crystal, space group, method, result
Y6Ga2Al, P-62m, r²SCAN, electron occupation of the 4d subshell per yttrium atom 2.0; normalized first moment of the occupied Y 4d projected density of states about EF -1.19 eV; electron occupation of the 4s subshell per gallium atom 1.2; normalized first moment of the occupied Ga 4s projected density of states about EF -5.89 eV; electron occupation of the 4p subshell per gallium atom 2.6; normalized first moment of the occupied Ga 4p projected density of states about EF -1.25 eV
LiBa3RuIrO9, P63mc, r²SCAN, electron occupation of the 5p subshell per barium atom 5.9; VBM-referenced center of mass of the occupied Ba 5p partial DOS -11.43 eV; electron occupation of the 4d subshell per ruthenium atom 5.6; VBM-referenced center of mass of the occupied Ru 4d partial DOS -4.27 eV; electron occupation of the 5d subshell per iridium atom 6.1; VBM-referenced center of mass of the occupied Ir 5d partial DOS -5.15 eV
C7H10N2O2, #2, r²SCAN+rVV10, electron occupation of the 2p subshell per nitrogen atom 3.9; VBM-referenced center of mass of the occupied N 2p partial DOS -5.21 eV
Np3Rb4S10, #139, r²SCAN+rVV10, electron occupation of the 4p subshell per rubidium atom 6.0; normalized first moment of the occupied Rb 4p projected density of states about EF -10.28 eV; electron occupation of the 6d subshell per neptunium atom 2.7; electron occupation of the 5f subshell per neptunium atom 4.0; normalized first moment of the occupied Np 5f projected density of states about EF -1.38 eV; electron occupation of the 3p subshell per sulfur atom 4.5
LaZrTe3, C2/m, r²SCAN+rVV10, electron occupation of the 5d subshell per lanthanum atom 2.0; electron occupation of the 4f subshell per lanthanum atom 0.2; normalized first moment of the occupied La 4f projected density of states about EF -2.01 eV; electron occupation of the 4d subshell per zirconium atom 3.0; normalized first moment of the occupied Zr 4d projected density of states about EF -2.66 eV; electron occupation of the 5s subshell per tellurium atom 1.7
Sn2Ir2Ba, #129, r²SCAN, electron occupation of the 5p subshell per barium atom 6.0; normalized first moment of the occupied Ba 5p projected density of states about EF -13.25 eV; electron occupation of the 5d subshell per iridium atom 8.3; normalized first moment of the occupied Ir 5d projected density of states about EF -2.44 eV; electron occupation of the 5s subshell per tin atom 1.5; normalized first moment of the occupied Sn 5s projected density of states about EF -7.82 eV
Sr3Pt3Ga2, Pnma, r²SCAN, electron occupation of the 5d subshell per platinum atom 9.3; normalized first moment of the occupied Pt 5d projected density of states about EF -3.04 eV; electron occupation of the 4s subshell per gallium atom 1.4; normalized first moment of the occupied Ga 4s projected density of states about EF -6.51 eV; electron occupation of the 4p subshell per gallium atom 2.5; normalized first moment of the occupied Ga 4p projected density of states about EF -2.86 eV
Cr2As3, #12, r²SCAN, electron occupation of the 3d subshell per chromium atom 5.0; normalized first moment of the occupied Cr 3d projected density of states about EF -2.14 eV; electron occupation of the 4s subshell per arsenic atom 1.7; normalized first moment of the occupied As 4s projected density of states about EF -10.88 eV; electron occupation of the 4p subshell per arsenic atom 3.5; normalized first moment of the occupied As 4p projected density of states about EF -3.06 eV